First-principles data

[DFT (r2SCAN)] Sc4Pt3AuHg4 (P4mm): ρ = 13.03 g/cm^3, formation energy ΔE_cp relative to the most competing phases = 28 meV per atom, cohesive energy per atom = 4.01 eV per atom, total density of states (TDOS) at E_F = 0.29 per eV per atom
[DFT (r2SCAN)] Ti2MoB (Cmcm): ρ = 6.30 g/cm^3, formation energy ΔE_cp relative to the most competing phases = 74 meV per atom, cohesive energy per atom = 5.73 eV per atom, total density of states (TDOS) at E_F = 0.83 per eV per atom